Simulation summary

Task: estimate the HSE06 ΔSCF on r2SCAN+rVV10 geometries result for a C atom (bonded to 2 H, C and P; one of 3 alike) of gaseous triethylphosphine (PEt3) (isolated molecule).
Answer: C 1s XPS binding energy on the vacuum scale with single-line experimental calibration 290.16 eV and C 1s binding energy shift relative to C bonded to 4 H in gas-phase CH4 -0.69 eV

Task: estimate the DFT-r2SCAN result for a Zn atom (bonded to 4 O; 2.98 Å from the defect) at an O vacancy holding one H (charge +1; as H on metal; the missing O was bonded to 1 In and 2 Zn; nearest metals Zn at 1.9 Å, In at 2.1 Å, Zn at 2.4 Å, Zn at 3.0 Å and Zn at 3.0 Å) in a-InGaZnO (In:Ga:Zn = 1:3:6) (remark: such values missed their lab check; a learned potential made the glass).
Answer: zinc-67 quadrupolar coupling C_Q -16.6 MHz and asymmetry ηQ of the quadrupole coupling tensor 0.69

Q: What does r2SCAN+rVV10//rev-vdW-DF2 give for the surface step CHCHCHCHCHO* + O* → CHCHCHCHCO* + OH* on the (0001) face of cobalt (remark: the same calculation in rev-vdW-DF2 missed its lab check; its magnetic state may differ from rev-vdW-DF2's)?
A: The reaction barrier referenced to the separately adsorbed reactants is 1.23 eV.

Q: What does r2SCAN+rVV10 give for the reaction SiH4 → SiH3* + H* on amorphous HfO2 film surface with an areal OH density of 6.7/nm² (1.19 nm² cell) (remark: one patch of a glass that a learned potential made; other bonds change too)?
A: The Si-O distance of the bond formed in the reaction, in the product geometry is 1.63 Å and the H-Hf distance of the bond formed in the reaction, in the product geometry is 1.94 Å.

Q: What does LAK on r2SCAN geometries give for an O vacancy (charge +1; the missing O was bonded to 1 In and 2 Ga; nearest metals Ga at 1.8 Å, In at 1.9 Å, Ga at 2.8 Å, Ga at 3.2 Å and Ga at 3.6 Å) in a-InGaZnO (In:Ga:Zn = 2:3:1) (remark: not checked against measurements; a learned potential made the glass; this form is never the stable one in HSE06)?
A: The RMS field spread σB of the whole In, Ga and H EPR hyperfine pattern about its center of gravity is 191.9 mT, the standard deviation of the full EPR spectrum due to In, Ga and H hyperfine splittings excluding the largest-contributing nucleus is 44.5 mT and the spin-density participation ratio normalised to a cell of about 170 atoms is 0.048.

Task: estimate the PBEsol ΔSCF on r2SCAN+rVV10 geometries result for a C atom (bonded to O and Ru, and to 3 Mo of the surface) of intact adsorbed RuCpEt(CO)2 on Mo(110) surface with a 1/2 ML (2×1) oxygen overlayer in threefold sites (coverage 0.89 per nm²) (remark: its lab check passed, but had no case like this).
Answer: C 1s BE (vs. EF, one-point calibration to experiment) 285.40 eV

Q: What does r2SCAN+rVV10 give for the etch step (*Si)2(*SiCl)Si• + CH3F(g) → (*Si)2(*SiCl)SiF + CH3(g) (the dangling bond taking F from CH3F) on (2×1)-reconstructed Si(100) surface with each dimer atom capped by a single Cl (1.18 nm² cell)?
A: The Si-F distance at the transition state (a bond that the reaction forms) is 1.85 Å, the scissile F–C bond length in the transition structure is 1.67 Å and the TS imag. freq. (lower limit) is 681 cm^-1.

Task: estimate the DFT-r2SCAN result for polar orthorhombic (Pca21) ZrO2 with Si on 3.12% of the cation sites (stress-free, one quasi-random Zr31SiO64 cell, uniform polarization reversal with the polar and spacer layers swapping roles) (remark: not checked against measurements).
Answer: activation barrier for ferroelectric switching 14.5 meV per formula unit, reaction energy of polarization switching, E_final − E_initial, without dopant rearrangement 0.1 meV per formula unit and half the switched polarization along c 45.0 μC/cm²